{"compound": "BaAg2", "space_group": "P6/mmm", "method": "PET-MAD-S 1.6 (machine-learned potential)", "E_form [eV/atom]": -0.3}
{"compound": "SnPt3S4Se4", "space_group": "P-3m1", "method": "rSCAN", "remark": "doubtful: it includes the strain energy of another functional's geometry", "E_form [eV/atom]": -0.4}